When the gas-phase proton-transfer reaction SiH$_2$I$_2$ + HBr → SiHBrI$_2$ + H$_2$ is calculated with PW6B95-D3(BJ)//ωB97X-D3(BJ), the ΔH$_r$(T = 298 K) is -75.4 kJ mol⁻¹.

We ran PW6B95-D3(BJ)//ωB97X-D3(BJ) on the gas-phase ligand exchange Sc(C2H5)Br2 + Zn(C2H5)2 → Sc(C2H5)2Br + Zn(C2H5)Br (remark: not checked against measurements) and found that its ΔH$_r$(T = 298 K) is 46.8 kJ mol⁻¹.

We ran PW6B95-D3(BJ)//ωB97X-D3(BJ) on the gas-phase oxygen transfer Rh(C2H4)2(acac) + N2O → RhO(C2H4)2(acac) + N2 (acac: acetylacetonate) (remark: the same calculation in ωB97M-V missed its lab check on transition metals' reaction enthalpies) and found that its ΔH$_r$(T = 298 K) is -11.2 kJ mol⁻¹.

We ran ωB97M-V//ωB97X-D3(BJ) on gas-phase ligand exchange between CuI and TiCl$_4$ to form CuCl and TiCl$_3$I (remark: not checked against measurements) and found that its ΔH$_r$(T = 298 K) is 55.6 kJ mol⁻¹, its Gibbs free energy change for the reaction at 100 °C and 1 bar is 52.0 kJ mol⁻¹, its Gibbs free energy change for the reaction at 200 °C and 1 bar is 51.3 kJ mol⁻¹, its Gibbs free energy change for the reaction at 300 °C and 1 bar is 50.7 kJ mol⁻¹ and its Gibbs free energy change for the reaction at 400 °C and 1 bar is 50.2 kJ mol⁻¹.

We ran CCSD(T)//ωB97X-D3(BJ) on the bimolecular gas-phase insertion step SiHCl + InCl$_3$ → In(SiHCl$_2$)Cl$_2$ and found that its ΔH$_r$(T = 298 K) is -208.4 kJ mol⁻¹.

We ran ωB97M-V//ωB97X-D3(BJ) on the gas-phase ligand exchange BHCl2 + BH3 → BH2Cl + BH2Cl (remark: not checked against measurements) and found that its ΔH$_r$(T = 298 K) is -9.3 kJ mol⁻¹, its Gibbs free energy change for the reaction at 100 °C and 1 bar is -13.8 kJ mol⁻¹, its Gibbs free energy change for the reaction at 200 °C and 1 bar is -15.0 kJ mol⁻¹, its Gibbs free energy change for the reaction at 300 °C and 1 bar is -16.0 kJ mol⁻¹ and its Gibbs free energy change for the reaction at 400 °C and 1 bar is -17.1 kJ mol⁻¹.

When the gas-phase oxidative addition RhCp + SiHCl3 → RhH(SiCl3)Cp is calculated with PW6B95-D3(BJ)//ωB97X-D3(BJ) (remark: the same calculation in ωB97M-V missed its lab check on transition metals' reaction enthalpies; an atom bridges the metal and another atom in the product), the ΔH$_r$(T = 298 K) is -209.5 kJ mol⁻¹.

We ran CCSD(T)//ωB97X-D3(BJ) on the gas-phase oxidative addition Rh(MeCp) + HBr → RhH(MeCp)Br (remark: the same calculation in ωB97M-V missed its lab check on transition metals' reaction enthalpies) and found that its ΔH$_r$(T = 298 K) is -247.0 kJ mol⁻¹.

When the reaction ZnCl$_2$ + (CH$_3$)$_3$CNH$_2$ → Zn((CH$_3$)$_3$CNH)Cl + HCl in the gas phase is calculated with PW6B95-D3(BJ)//ωB97X-D3(BJ), the ΔH$_r$(T = 298 K) is 103.3 kJ mol⁻¹.

When the gas-phase oxygen transfer NbCp(CO)3 + N2O → NbOCp(CO)3 + N2 is calculated with ωB97M-V//ωB97X-D3(BJ) (remark: this method missed its lab check on transition metals' reaction enthalpies), the ΔH$_r$(T = 298 K) is -381.3 kJ mol⁻¹, the Gibbs free energy change for the reaction at 100 °C and 1 bar is -384.1 kJ mol⁻¹, the Gibbs free energy change for the reaction at 200 °C and 1 bar is -384.9 kJ mol⁻¹, the Gibbs free energy change for the reaction at 300 °C and 1 bar is -385.9 kJ mol⁻¹ and the Gibbs free energy change for the reaction at 400 °C and 1 bar is -387.0 kJ mol⁻¹.

When gas-phase ligand exchange between MoO$_2$Br$_2$ and GeH$_4$ to form MoH(O)$_2$Br and GeH$_3$Br is calculated with ωB97M-V//ωB97X-D3(BJ) (remark: not checked against measurements), the ΔH$_r$(T = 298 K) is 52.3 kJ mol⁻¹, the Gibbs free energy change for the reaction at 100 °C and 1 bar is 42.7 kJ mol⁻¹, the Gibbs free energy change for the reaction at 200 °C and 1 bar is 39.8 kJ mol⁻¹, the Gibbs free energy change for the reaction at 300 °C and 1 bar is 36.9 kJ mol⁻¹ and the Gibbs free energy change for the reaction at 400 °C and 1 bar is 34.0 kJ mol⁻¹.

When gas-phase ligand exchange between GaF$_3$ and SiH(CH$_3$)$_3$ to form GaHF$_2$ and SiF(CH$_3$)$_3$ is calculated with PBE0-D3(BJ)//ωB97X-D3(BJ) (remark: not checked against measurements), the ΔH$_r$(T = 298 K) is -99.2 kJ mol⁻¹.

When the bimolecular oxidative-addition reaction between Ru(C$_6$H$_6$)(g) and PH$_3$(g) producing RuH(C$_6$H$_6$)(PH$_2$)(g) is calculated with ωB97M-V//ωB97X-D3(BJ) (ωB97X-V for some structures) (remark: this method missed its lab check on transition metals' reaction enthalpies), the ΔH$_r$(T = 298 K) is -197.6 kJ mol⁻¹, the Gibbs free energy change for the reaction at 100 °C and 1 bar is -140.3 kJ mol⁻¹, the Gibbs free energy change for the reaction at 200 °C and 1 bar is -124.6 kJ mol⁻¹, the Gibbs free energy change for the reaction at 300 °C and 1 bar is -109.0 kJ mol⁻¹ and the Gibbs free energy change for the reaction at 400 °C and 1 bar is -93.4 kJ mol⁻¹.

We ran PBE0-D3(BJ)//ωB97X-D3(BJ) on the gas-phase proton-transfer reaction SiHCl$_3$ + CH$_3$SH → SiHCl$_2$SCH$_3$ + HCl and found that its ΔH$_r$(T = 298 K) is 24.6 kJ mol⁻¹.

We ran ωB97M-V//ωB97X-D3(BJ) on gas-phase abstraction from Cu(dmap)2 by atomic H to form Cu(CH$_3$N(CH$_3$)CH$_2$C(CH$_3$)O)(dmap) and H$_2$ (dmap: 1-dimethylamino-2-propoxide) (remark: this method missed its lab check on transition metals' reaction enthalpies) and found that its ΔH$_r$(T = 298 K) is -160.5 kJ mol⁻¹, its Gibbs free energy change for the reaction at 100 °C and 1 bar is -172.7 kJ mol⁻¹, its Gibbs free energy change for the reaction at 200 °C and 1 bar is -175.8 kJ mol⁻¹, its Gibbs free energy change for the reaction at 300 °C and 1 bar is -178.8 kJ mol⁻¹ and its Gibbs free energy change for the reaction at 400 °C and 1 bar is -181.9 kJ mol⁻¹.

When gas-phase ligand exchange between Nb(CH$_3$)$_2$F$_3$ and Al(CH$_3$)$_3$ to form Nb(CH$_3$)$_3$F$_2$ and Al(CH$_3$)$_2$F is calculated with PW6B95-D3(BJ)//ωB97X-D3(BJ) (remark: not checked against measurements), the ΔH$_r$(T = 298 K) is -25.8 kJ mol⁻¹.